Al/Ru-terminated RuAl(110) with an adlayer of Cl atoms, surface cell area 1.01 nm²
functional: rev-vdW-DF2
work function at a coverage of 10.9 per nm²: 5.21 eV
average net Bader charge on each adsorbate at 10.9 nm^-2: -0.57 e
work function at a coverage of 11.8 per nm²: 5.45 eV
average net Bader charge on each adsorbate at 11.8 nm^-2: -0.53 e

CHNH(a) → CH(a) + NH(a) at the Si-terminated TaSi₂(101̄2) surface
functional: rev-vdW-DF2
remark: this method missed its lab check
E_TS − E_IS, with the adsorbed reactant as initial state: 0.56 eV

the gas-phase reaction In(acac)3 + NH3 → In(NH2)(acac)2 + Hacac, acac: acetylacetonato
functional: r2SCAN-D4//PBE0-D3(BJ)
remark: not checked against measurements
reaction enthalpy ΔH_r at T = 298 K: 107.3 kJ mol⁻¹

transition state for gas-phase ligand exchange between AlF₃ and SiH₂Cl₂ to give AlHF₂ and SiHCl₂F, on the singlet potential energy surface
functional: ωB97X-D3(BJ)
magnitude of the imaginary wavenumber: 82 cm⁻¹
length of the extra aluminum-silicon bond connecting the two reaction partners: 2.71 angstrom
Al-Si Mayer bond order (extra bond between the reactants): 0.19
sum of Hirshfeld charges on the atoms of the first reactant: -0.05 e

BO⁺ + H dissociation pathway of isolated B(O)H⁺
functional: ωB97M-V//ωB97X-D3(BJ)
remark: not checked against measurements
ΔE of dissociation at 0 K: 4.72 eV

H-terminated Ge(100)-(2×1), one H per surface dimer atom, reaction Ge-H* + GeH4 → Ge-GeH3* + H2, 1.28 nm² supercell, gas pressure 10 Pa
functional: transition-state theory on rev-vdW-DF2//r2SCAN+rVV10
remark: this method missed its lab check on sticking probabilities; other bonds change too
activation energy for reaction out of the adsorbed state from the Arrhenius equation at 250 °C: 1.53 eV
common logarithm of the forward reaction rate coefficient (per second, from the adsorbed state) at 250 °C: -2.6
log k_b (base 10, backward reaction, s⁻¹) at 250 °C: -8.6
log10 of the reactive uptake coefficient at 250 °C: -15.8

F-43m GaAs host with tellurium incorporated at 3.7% of the arsenic lattice positions (8.1×10²⁰ cm⁻³), periodic neutral impurities, r2SCAN lattice of the undoped host, spin-orbit coupling neglected
functional: DFT (r2SCAN)
remark: the same calculation in HSE06 missed its lab check
absorption-edge blueshift of the pristine host in the rigid-band approximation (RBA) at equivalent electron doping: 0.826 eV
rigid-band electron optical effective mass of the undoped host at equal carrier density: 0.204 m₀
unscreened plasma energy of the undoped host in the rigid-band approximation at the same electron concentration: 2.34 eV

W(100) with one top-layer W atom replaced by Mg
functional: rev-vdW-DF2
signed vertical distance of Mg above the clean slab's top atoms: 0.43 angstrom
deviation of the magnesium atom from the regular lattice position: 0.53 angstrom
shortest d(Mg–W): 2.91 angstrom
atoms-in-molecules (AIM) charge of magnesium: 1.28 e
maximum host-atom displacement Δr_max: 0.22 angstrom

H-covered Si(111) with one adatom bound to each topmost Si, etch step (*Si)SiCl3 + H2O(g) → *SiH + SiCl3(OH)(g) (H2O breaking the last Si-Si back bond), 1.15 nm² surface cell
functional: r2SCAN+rVV10
remark: not checked against measurements
binding energy of the reactant to the surface (negative if bound): -0.21 eV
reaction energy from separated reactants to separated products: -0.67 eV
reaction energy ΔE_r (free reactants to adsorbed products, desorption excluded): -0.96 eV
desorption energy of the gas-phase product: 0.29 eV

initially bare Cu(100), after adsorbing 7.9 Br per nm², reaction 1/2 Br2(g) → Br(surface), 1.01 nm² cell
functional: RPBE//r2SCAN+rVV10
remark: r2SCAN+rVV10 missed its lab check
average reaction energy from zero to this coverage: -1.27 eV
mean differential reaction energy over the coverage step from 3.9 per nm² to this coverage: -0.98 eV

an isolated pair of neutral La and Au atoms, lowest electronic state found, spin-unrestricted
functional: scalar-relativistic r2SCAN
⟨S**2⟩ at r = 1.5 Å: 2.02
⟨S**2⟩ at r = 1.6 Å: 2.02
⟨S**2⟩ at r = 1.8 Å: 2.01
⟨S**2⟩ at r = 2 Å: 2.01
⟨S**2⟩ at r = 2.2 Å: 2.00
⟨S**2⟩ at r = 2.4 Å: 2.00

C* on Ru(0001) with 11.8 pre-adsorbed O* per nm², surface cell area 1.02 nm²
functional: rev-vdW-DF2
nearest surface Ru distance from adsorbate C: 1.86 angstrom

a-Al₂O₃/a-SiO₂ stack, Al atom (bonded to 4 O at 1.73 to 1.80 Å; 2.4 Å from the defect's centre; 0.9 Å into the amorphous Al2O3 from the interface) at interstitial H (charge +1; 0.4 Å into the amorphous Al2O3 from the interface) in a stack
functional: HSE06 ΔSCF
remark: atoms' shifts narrowly missed their lab check; one small model of the interface; the frozen core made Al's shifts 12% off in test molecules
Al 2p binding energy shift relative to the average inside the defect-free amorphous Al₂O₃: 1.10 eV

interstitial H in amorphous In-Ga-Zn oxide (In:Ga:Zn = 3:2:1), 174-atom sample no. 5
functional: DD-PBE0 + transition-state theory with r2SCAN prefactors
remark: a learned potential made the glass; the activation energy is too high, to judge by measurements
log10 D (cm²/s) at 100 °C, q = +1: -14.9
log10 D (cm²/s) at 200 °C, q = +1: -12.1
log10 D (cm²/s) at 300 °C, q = +1: -10.4
log10 D (cm²/s) at 400 °C, q = +1: -9.2

F_i in a-In-Ga-Zn-O (In:Ga:Zn = 3:1:1), site of a three-coordinate fluoride anion at charge -1, F bound to two In atoms at 2.17 and 2.21 Å and one Ga at 2.18 Å, Fermi energy at the conduction band edge, with respect to ½F₂
functional: HSE06 (relaxed in HSE06)
remark: a learned potential made the glass; not checked against measurements; one site in one model
ΔE_f (charge -1): -2.77 eV

substrate-free HfO₂ film 5 cation layers thick, cut parallel to the (101) plane of the tetragonal P42/nmc crystal, indexing cell 3.6 Å × 3.6 Å × 5.2 Å, HF uptake of 4 per 45 Å² per side
functional: r2SCAN+rVV10
remark: not checked against measurements; it may have no barrier to the lower form; sensitive to the arrangement of H; only metastable
mean Bader charge of the cations in cation layer 1 from the higher-vacuum-level face: 2.69 e
mean Bader charge of the cations in cation layer 2 from the higher-vacuum-level face: 2.67 e
mean Bader charge of the cations in cation layer 3 from the higher-vacuum-level face: 2.68 e
mean Bader charge of the cations in cation layer 4 from the higher-vacuum-level face: 2.67 e
mean Bader charge of the cations in cation layer 5 from the higher-vacuum-level face: 2.69 e

aqueous Si((CH2)3NH2)(OH)2-OSiH3, before the bond indicated by the dash is attacked
functional: ωB97M-V/SMD//B3LYP-D4
Wiberg bond order (WBO) of the silicon–oxygen bond to the leaving group: 0.70
IAO charge on the central Si atom: 1.84 e
intrinsic atomic orbital (IAO) charge of the departing oxygen: -1.02 e
ε_HOMO: -9.745 eV
energy of the lowest unoccupied molecular orbital (which may be diffuse): 0.860 eV

a-SiO₂ with a surface OH coverage of 4.1 per nm², MoCl5 adsorbed on a full inhibitor layer of CF3COOH (bound by CF3COOH + OH* → C2O2F3* + H2O; 3.4 per nm²), less one molecule per cell,, 1.45 nm² supercell
functional: transition-state theory on rev-vdW-DF2//r2SCAN+rVV10
remark: not checked against measurements; one patch of a glass that a learned potential made; the slab has a lower form; with estimated vibrations
base-10 logarithm of the rate constant for desorption of the intact molecule in s⁻¹ at 250 °C: 12.3

RhCl₃* + Si* -> RhCl₂* + SiCl* on Rh (111)
functional: r2SCAN+rVV10//rev-vdW-DF2
remark: this method puts whole depositions too far uphill; the slab's lower magnetic state isn't used
ΔE_r (each adsorbed species calculated separately): -0.41 eV

polar o-ZrO₂ with 3.12% of the cations replaced by Ba and 1.56% of the O sites left vacant as compensation, ε = +1% (biaxial), (111) film, Zr₃₁BaO₆₃ SQS supercell, uniform P reversal, oxygen moving across the cation planes via a Pbcm structure
functional: DFT (r2SCAN)
remark: not checked against measurements
polarization switching barrier: 142.9 meV per formula unit
energy of the switched state relative to the initial state, with the dopant sites unchanged: 1.2 meV per formula unit
spontaneous polarisation along c, taken as half the switched charge: 66.8 μC cm⁻²

HfPdSi in Pnma, r2SCAN-relaxed structure, b < a < c
functional: hybrid DFT (HSE06)
remark: its Fermi surface is small, so slight doping could change this greatly
ballistic conductance per unit area across the (001) plane: 0.0338 ×10¹⁵ S/m²
ballistic conductance per unit area across the (100) plane: 0.0378 ×10¹⁵ S/m²
ballistic conductance per unit area across the (010) plane: 0.0516 ×10¹⁵ S/m²
ballistic conductance per unit area across the (110) plane: 0.0497 ×10¹⁵ S/m²
ballistic conductance per unit area across the (101) plane: 0.0357 ×10¹⁵ S/m²
ballistic conductance per unit area across the (011) plane: 0.0486 ×10¹⁵ S/m²

cubic boron nitride, sulfur–carbon defect pair (S_N–C_N), charge +1, Cs symmetry, atom: the defect's C, with 4 B as neighbours
functional: RPBE at r2SCAN's lattice
Einstein wavenumber ν̃_E in the stiffest direction with the remaining atoms held fixed (supercell of 96 sites, one k-point): 984 cm⁻¹

polar o-HfO₂ with 6.25% of the cations replaced by Y and 1.56% of the O sites left vacant as compensation, (111) film, -2% biaxial strain, Hf₃₀Y₂O₆₃ SQS cell, single domain, axis 1 = long axis, axis 3 ∥ P (fluorite reference)
functional: DFT (r2SCAN)
remark: not checked against measurements
elastic constant C11: 415 GPa
elastic constant C22: 413 GPa
elastic constant C33: 410 GPa
elastic constant C23: 142 GPa
elastic constant C13: 137 GPa
elastic constant C12: 173 GPa

gaseous W(CO)4⁻, doublet, anion of: tetracarbonyltungsten
functional: ωB97X-D3(BJ)
net atomic charge of tungsten in the Hirshfeld scheme: -0.04 e
lowest Hirshfeld charge on any carbonyl ligand: -0.25 e
most positive carbonyl ligand charge (Hirshfeld): -0.23 e
Hirshfeld spin density on W: 0.56
minimum stockholder (Hirshfeld) spin population summed over C and O of one carbonyl ligand: -0.02
highest integrated spin density on one carbonyl ligand (Hirshfeld partitioning): 0.24